Calculated properties

MACE-MPA-0 (machine-learned potential) run on ScTiIrNi in F-43m, (110) surface, 8.8 Å film finished: γ_surf = 1.35 J m⁻²
HSE06 run on (100) K2PtH4 surface in P4_2/mnm, tetragonal, 13.9 Å slab finished: IP = 5.48 eV
r²SCAN+rVV10 run on CaTi2O4 in Cmcm, orthorhombic, Se-on-O substitution (next to 2 Ca and 3 Ti), substituted fraction x = 1/24 finished: density of states within about 0.4 eV of the Fermi energy = 0.416 states/eV per atom
MS0 run on (010) Zr2PtGe surface in P2_1/m, monoclinic, 3.9 Å slab finished: density of states within about 0.2 eV of the Fermi energy = 1.017 states/eV per atom
MACE-MPA-0 (machine-learned potential) run on TiNiAl3 in Cmcm (remark: doubtful: it relaxed to a cell whose proportions differ from the given one's by over 8%) finished: formation energy = -0.28 eV/atom
rVV10 run on HfPtSe3Te in Cm, monoclinic, two-dimensional (2D) nanosheet, 1 ML finished: cleavage energy = 0.48 J m⁻²
LDA run on CsCu2Cl2I in P21/m, neutral I interstitial, 24-atom cell (remark: doubtful: the moment doesn't fit the electron count, so bands are partly filled on this k-mesh) finished: M_tot per cell = 0.886 μB, maximum atom-resolved spin moment = 0.181 μB
PBEsol run on GaP, Co-on-Ga substitution, substituted fraction x = 1/27 (remark: doubtful) finished: substitution energy = 1.33 eV